Calculated properties

trigonal palladium gold antimonide PdAuSb₂ in P3̄m1, (101̄0) slab, 11.1 Å film by DFT-r2SCAN (remark: doubtful) -> DOS within ~0.2 eV of EF 0.441 states/eV per atom
cubic Zr₂MoRh intermetallic in Fm3̄m by rev-vdW-DF2 -> DOS within ~0.2 eV of EF 0.817 states/eV per atom, average Fermi velocity 3.731 10⁵ m/s
cubic TiV₂Mo intermetallic in F4̄3m, (110) slab, 6.5 Å film by DFT-PBEsol -> DOS within ~0.2 eV of EF 1.521 states/eV per atom
tetragonal cadmium tin selenide CdSn₃Se₄ in P4/mmm, (110) slab, 14.7 Å film by DFT-r2SCAN -> DOS within ~0.2 eV of EF 0.045 states/eV per atom
monoclinic PdAu₂Sn₂ intermetallic in C2/c, (001) slab, 13.1 Å film by rev-vdW-DF2 -> DOS within ~0.2 eV of EF 0.411 states/eV per atom
tetragonal MoPt₄ intermetallic in I4/mmm, (110) slab, 7.7 Å film by DFT-PBEsol -> DOS within ~0.2 eV of EF 1.134 states/eV per atom
Sr in Im-3m, (111) surface, 5.4 Å film by DFT-PBEsol -> DOS within ~0.2 eV of EF 1.509 states/eV per atom
KRhF6 in R-3m, (11-20) surface, 3.8 Å film by BLYP -> DOS within ~0.2 eV of EF 0.900 states/eV per atom, spin polarization near EF -99.99 %, maximum site-projected spin moment 1.128 Bohr magnetons
Ta₃Al intermetallic, (010)-oriented slab, about 10 Å thick (on the ordered crystal's own axes), with Ga for the outermost Al by DFT-r2SCAN -> DOS within ~0.2 eV of EF 0.722 states/eV per atom
tetragonal Sc₂Pd₂Sn intermetallic in P4/mbm, (100) slab, 7.5 Å film by DFT-PBEsol -> DOS within ~0.2 eV of EF 0.616 states/eV per atom
monoclinic Ag₄Al₇ intermetallic in C2/m, (001) slab, 19.7 Å film by BEEF-vdW -> DOS within ~0.2 eV of EF 0.331 states/eV per atom
tungsten germanide WGe₂, (101)-oriented slab, about 12 Å thick, with As for the outermost Ge by DFT-PBEsol -> DOS within ~0.2 eV of EF 0.321 states/eV per atom
tetragonal Sc₃RuAg₂ intermetallic in P4/mmm, (110) slab, 4.6 Å film by DFT-r2SCAN (remark: doubtful) -> DOS within ~0.2 eV of EF 0.755 states/eV per atom
rhombohedral gold indium antimonide AuIn₄Sb in R3̄m, (112̄0) slab, 9.2 Å film by OFR2 (remark: doubtful) -> DOS within ~0.2 eV of EF 0.369 states/eV per atom
tetragonal Ta₃W₂Ru intermetallic in P4/mmm, (101) slab, 12.1 Å film by DFT-PBEsol -> DOS within ~0.2 eV of EF 0.706 states/eV per atom
hexagonal LaCoZn intermetallic in P6̄2m by DFT-r2SCAN -> DOS within ~0.2 eV of EF 0.666 states/eV per atom
tetragonal La₂YNi intermetallic in P4mm, (110) slab, 7.4 Å film by DFT-r2SCAN -> DOS within ~0.2 eV of EF 1.259 states/eV per atom
rhombohedral iridium oxide IrO₃ in R3̄c by DFT-PBEsol -> DOS within ~0.2 eV of EF 0.475 states/eV per atom
AuIn2Sn2Sb in R-3m, (11-20) surface, 8.1 Å film by WC -> DOS within ~0.2 eV of EF 0.574 states/eV per atom
CaLa4Au5 in P4/mmm by r²SCAN+SOC -> DOS within ~0.2 eV of EF 0.708 states/eV per atom
orthorhombic Y₃Cu₂ intermetallic in Cmmm by DFT (LDA) -> DOS within ~0.2 eV of EF 1.051 states/eV per atom
monoclinic iron fluoride FeF₂ in C2/m by DFT-PBEsol (remark: not the ground state) -> DOS within ~0.2 eV of EF 0.515 states/eV per atom, spin polarization near EF -100 %, maximum site-projected spin moment 3.530 Bohr magnetons; vs experiment: FeF2 (P42/mnm): ordered moment = 4 μB (for Fe, 23 K)
hexagonal CaAg₂In intermetallic in P6₃/mmc, (101̄0) slab, 8.2 Å film by DFT-HSE06 -> DOS within ~0.2 eV of EF 0.490 states/eV per atom
cubic rhodium nickel germanide Rh₂NiGe in Fm3̄m, (110) slab, 8.3 Å film by DFT-HSE06 (remark: doubtful: the cells may be in different spin or electronic states, so their differences needn't come from the stated change) -> DOS within ~0.2 eV of EF 0.295 states/eV per atom, spin polarization near EF 19.57 %, maximum site-projected spin moment 1.354 Bohr magnetons
tetragonal calcium copper platinum germanide CaCuPtGe₂ in I4̄m2, (100) slab, 8.4 Å film by rev-vdW-DF2 -> DOS within ~0.2 eV of EF 0.476 states/eV per atom
rhombohedral platinum palladium germanide PtPd₂Ge₄ in R3̄m by DFT-HSE06 -> DOS within ~0.2 eV of EF 0.298 states/eV per atom
WB4 in P63/mmc, (10-10) surface, 10.2 Å film by DFT-HSE06 -> DOS within ~0.2 eV of EF 0.187 states/eV per atom
SrPdAgAs2 in P4/nmm by DFT-PBEsol -> DOS within ~0.2 eV of EF 0.269 states/eV per atom, modulus of rigidity (Hill average) 29.86 GPa, Young's modulus E in the Hill approximation 80.36 GPa, c11 121.0 GPa, c12 63.25 GPa, c13 71.46 GPa
Ti3GaO in Cmcm, (110) surface, 8.9 Å film by SG4 -> DOS within ~0.2 eV of EF 1.030 states/eV per atom
Y3PtAu2In3 in P-62m by r²SCAN+SOC -> DOS within ~0.2 eV of EF 0.428 states/eV per atom
triclinic Au₂Bi₂Ge in P1̄, (010) slab, 12.0 Å film by vdW-DF3-opt1 -> DOS within ~0.2 eV of EF 0.469 states/eV per atom
hexagonal UPdGa intermetallic in P6̄2m, (101̄0) slab, 17.6 Å film by DFT (LDA) -> DOS within ~0.2 eV of EF 2.140 states/eV per atom, spin polarization near EF 70.68 %, maximum site-projected spin moment 2.250 Bohr magnetons